Calculated properties

When ZnIn2N (Cmcm) is calculated with MACE-MPA-0 (machine-learned potential), the mean atomic volume is 18 Å3/atom.
We ran r²SCAN on Pb3MgS2SeTe (I4mm) (uniaxial ε_[110] = +1.6%, ε_⊥ = 0) and found that its average nearest-neighbor distance is 2.776 Å, its shortest Mg–X distance (X in the first shell) is 2.462 Å and its longest Mg–neighbour distance in the first coordination sphere is 2.582 Å.
We ran LDA on hexagonal zinc metatitanate (+0.5% uniaxial deformation along [0001]) and found that its average electron effective mass is 2.99 m0.
When Pd6SiSb (P4/mmm) is calculated with MACE-MPA-0 (machine-learned potential), the mean atomic volume is 16 Å3/atom.
We ran PBEsol on ZnCdMg4S6 (P2/m) (under an applied pressure of 4 GPa) and found that its theoretical band-gap energy is 1.4 eV.
We ran PBEsol on rock-salt CdTe (Fm-3m) (+1.5% biaxial strain in the (110) plane) and found that its density of states N(E) averaged over approximately E_F ± 0.2 eV is 0.472 states/eV per atom, its mean carrier speed at the Fermi energy is 5.760 10⁵ m/s, its strain energy is 2.626 meV atom⁻¹ and its mean in-plane stress (negative in compression) is 1.143 GPa.
When double perovskite tricalcium tungstate (+2.4% uniaxial deformation along [100]) is calculated with HSE06, the theoretical direct gap E_g,dir is 4.779 eV and the 50th-percentile optical transition energy is 9.534 eV.
We ran TPSS on PtNbS2Se2 (Pm) (under an applied pressure of 4 GPa) and found that its density of states N(E) averaged over approximately E_F ± 0.2 eV is 0.459 states/eV per atom.